Computed values

| Crystal | Space group | Case | Functional | Theoretical energy gap [eV] |
|---|---|---|---|---|
| ZnCd₃Se₄ | Cm, #8 | (010) face, thickness t = 6.3 Å | HSE06@PBE | 2.69 |
| Zn₂HgCdS₄ | P3m1, #156 | (112̄0) face, thickness t = 3.9 Å | HSE06@PBE | 3.46 |